orthorhombic Ti7Ge3O20 (Cmmm) / r²SCAN / high-frequency dielectric constant: 6.07 / frequency of the softest optical mode at the Brillouin-zone center: -93 cm⁻¹ / top of the phonon spectrum at Γ with the LO–TO correction applied: 816 cm⁻¹
orthorhombic Y4ZnTe3 (yttrium zinc telluride) (Cmcm), (010) facet / r2SCAN+rVV10 / surface energy per unit area: 0.38 J m-2
tetragonal CuZn2AlTe4 (copper zinc aluminum telluride) (I-42m) / r²SCAN / largest principal value of the r2SCAN BTE lattice thermal conductivity tensor at 300 K: 11.32 W/m·K
monoclinic GdI2Br (C2/m) / r²SCAN / K0: 6 GPa
cubic HfTa3C4 (hafnium tantalum carbide) (Pm-3m) / phonons alone in PBEsol, at 300 K / 300 K mean free path of conduction electrons: 5.7 nm
orthorhombic Ga2AlN3 (gallium aluminum nitride) (Cmc2_1) / r2SCAN with the gap of HSE06, with independent particles / largest principal refractive index at 532 nm: 2.22
hexagonal Rh6Sn4B (rhodium tin boride) (P6_3/mmc) / r²SCAN / avg. imaginary dielectric constant from band-to-band transitions (800–2500 nm): 33.4 / volume-normalized absorption cross-section of a small spherical particle in water, averaged over λ = 700–1350 nm: 3.1 μm² per μm³ / volume-normalized absorption cross-section of a small spherical particle in water, averaged over λ = 400–700 nm: 16.3 μm² per μm³
tetragonal Ta2NbAu2 intermetallic (I4/mmm) / the Boltzmann equation for a metal (on r2SCAN's electron-phonon coupling, with PBEsol's spin-orbit correction) / conduction-electron mean free path at 300 K calculated with r2SCAN plus any correction for spin-orbit interaction: 4.0 nm / electron-phonon resistivity ρe-ph at T = 300 K: 35.56 micro-ohm cm / ρ(300 K) for 8 nm × 8 nm wire (r2SCAN, SOC-corrected where applicable): 43.1 micro-ohm cm / electron Drude lifetime τD at T = 300 K from r2SCAN, with spin–orbit correction if any: 8.5 fs / ratio of worst-direction to best-direction resistivity in r2SCAN, after any SOC correction: 1.68 / electrical resistivity due to phonon scattering at 300 K in the direction of highest conductivity (r²SCAN plus any spin-orbit coupling correction): 30.75 micro-ohm cm
monoclinic Mg2MnNb2O8 (magnesium manganese niobium oxide) (C2/c) / r2SCAN+U / enthalpy of formation: -2.93 eV/atom
hexagonal YRh3 intermetallic (P6_3/mmc), (10-11) facet / r²SCAN / surface energy per unit area: 2.02 J m-2
B20 RuGe, (210) facet / PBEsol / surface energy per unit area: 1.91 J m-2
orthorhombic Hf2Sn intermetallic (Pnma) / r²SCAN / average volume per atom: 21.5 Å³ per atom
rhombohedral UZrC2 (uranium zirconium carbide) (R-3m) / r²SCAN / magnetic moment: 0.00 μB per atom
tetragonal ZrNbMo intermetallic (P4/nmm) / r2SCAN+rVV10 (remark: the magnetic order is undecided) / site magnetic moment (max.): 0.20 Bohr magnetons / magnetization: 0.09 T / absolute spin polarisation at the Fermi level: 1 % / ferromagnetic stabilization energy relative to the lowest competing magnetic order: 0.0 meV per magnetic atom
monoclinic AlMoO3 (aluminum molybdenum oxide) (C2/c) / r2SCAN+U / site magnetic moment (max.): 1.78 Bohr magnetons / magnetization: 0.00 T
Sr2MnGe2O7 (P-421m) / r2SCAN+U / magnetic moment: 0.00 μB per atom